Computed values

With transition-state theory on RPBE//r²SCAN+rVV10, we obtain for the reaction Zr-O-H* + Ti(OMe)4 → Zr-O-Ti(OMe)3* + MeOH (next cycle's ligand exchange; following O-H* + ZrCl4 → O-ZrCl3* + HCl and then O-ZrCl3* + H2O → O-ZrCl2(OH)* + HCl and then O-ZrCl2(OH)* + H2O → O-ZrCl(OH)2* + HCl and then O-ZrCl(OH)2* + H2O → O-Zr(OH)3* + HCl; the grafted Zr is bonded to one O and one OH of the surface) on α-cristobalite SiO2(101) with 4.9 single silanols per nm² (1.63 nm² cell) (remark: r2SCAN+rVV10 missed its lab check on barriers) a log10(k/s⁻¹) from the adsorbed state at 100 °C of 5.7, a log10(k/s⁻¹) from the adsorbed state at 200 °C of 7.3, a log10(k/s⁻¹) from the adsorbed state at 300 °C of 8.4 and a log10(k/s⁻¹) from the adsorbed state at 400 °C of 9.1.